Simulation summary

Formula  Symmetry  Case  Method  Result
ThCr2Si2-type BaPd2As2  I4/mmm  +3.6% biaxial strain in the (001) plane, other dimensions held  GGA-PBEsol  ⟨dNN⟩ 2.773 Å; shortest center-to-vertex distance in the As coordination polyhedron 2.594 Å
GeSc2Se2Te2  -  ultrathin sheet  GGA-PBE  ⟨dNN⟩ 2.745 Å; thickness d from the bottommost to the topmost atom 11.12 Å; length of lattice vector a 3.983 Å; average nearest-neighbor distance at the 6-coordinate Sc site 2.875 Å
TaZrSi2  R-3m  on the lattice of TaNbSi2  GGA-PBEsol  ⟨dNN⟩ 2.531 Å; average nearest-neighbor distance at the 6-coordinate Zr site 2.590 Å
GeSi4  R-3m  -1.5% biaxial strain in the (0001) plane, other dimensions held  GGA-PBE  ⟨dNN⟩ 2.357 Å; shortest center-to-vertex distance in the Ge coordination polyhedron 2.375 Å; longest Ge–X distance (X = first-shell neighbor) 2.411 Å
InB2N3  Cmc21  +1.5% biaxial strain in the (100) plane, other dimensions held  GGA-PBEsol  ⟨dNN⟩ 1.685 Å; shortest center-to-vertex distance in the In coordination polyhedron 2.144 Å; longest In–X distance (X = first-shell neighbor) 2.378 Å
La2Sb  I4/mmm  +2% biaxial strain in the (001) plane, other dimensions held  GGA-PBE  ⟨dNN⟩ 3.357 Å; shortest center-to-vertex distance in the Sb coordination polyhedron 3.357 Å; longest Sb–X distance (X = first-shell neighbor) 3.455 Å
CaCl2  -  ultrathin sheet, +2.4% biaxial strain in its plane  r2SCAN meta-GGA  ⟨dNN⟩ 2.777 Å; thickness d from the bottommost to the topmost atom 2.715 Å; shortest center-to-vertex distance in the Ca coordination polyhedron 2.777 Å; longest Ca–X distance (X = first-shell neighbor) 2.777 Å
ordered CdSn0.5Si0.5O3  R3  on the lattice of Mg2SnSiO6  GGA-PBEsol  ⟨dNN⟩ 1.844 Å; average nearest-neighbor distance at the 6-coordinate Cd site 2.206 Å
F2HfO2Sr  R3m  on the lattice of BaHfO2F2  GGA-PBE  ⟨dNN⟩ 2.254 Å; average nearest-neighbor distance at the 8-coordinate Sr site 2.647 Å
GeHfSiV  Pm  on the lattice of HfTiSiGe  GGA-PBEsol  ⟨dNN⟩ 2.584 Å; average nearest-neighbor distance at the 12-coordinate V site 2.804 Å
FePd3  Pm-3m  on the lattice of FeCo3  GGA-PBE  ⟨dNN⟩ 2.505 Å; average nearest-neighbor distance at the 12-coordinate Pd site 2.505 Å
PbSe2Sn  Pmmm  on the lattice of PbSnS2  GGA-PBEsol  ⟨dNN⟩ 2.912 Å; average nearest-neighbor distance at the 6-coordinate Se site 2.920 Å